Computed values

With HSE06, we obtain for In substituting for Si at the TiSi(111)/Si(001) interface (at a coverage of 1.12 × 10¹⁴ atoms cm⁻²) (remark: a nearly equal site gives another shift; an idealized interface; the same calculation in r2SCAN failed its lab check) an energy on the substitutional site in the interior of Si relative to the main interface site of 1.30 eV, an energy at the substitutional site in the third Si atomic layer relative to the main interface site of 0.64 eV, a solute energy relative to the main interface site (Si site, second atomic layer on the Si side) of 0.00 eV, a ΔE vs. main interface site (Si site, atomic layer 1 of Si) of -0.01 eV and an energy difference ΔE (Si site in the bulk-like region of TiSi minus main interfacial site) of 1.97 eV.
With r2SCAN+rVV10, we obtain for Sn(100)/AlF3(10−10) an interfacial distance of 2.92 angstrom.